Computed values

r2SCAN meta-GGA run on rhombohedral barium metaborate (R-3c, No. 167) finished: band gap pressure coefficient = 89.1 meV/GPa, computed volume deformation potential of the band gap a_V = -3.36 eV, computed change in the smallest direct energy gap per unit volumetric strain = -3.13 eV, hydrostatic bulk modulus = 37.7 GPa [experimental value: BaB2O4 (β, R3): bulk modulus 60.6 GPa]
HSE06 hybrid DFT run on CsRbCdBr4 (Ama2) finished: computed smallest valence-to-conduction band separation at the same k-point = 4.75 eV, computed electronic band gap E_g with SOC included = 4.57 eV, computed min. direct gap (incl. SOC) = 4.57 eV